crystal; symmetry; method; m_spin(Cr) [μB]
Cr2SiO4; Fddd; r2SCAN+rVV10; 2.87
spinel CdCr2O4; -; r²SCAN; 2.45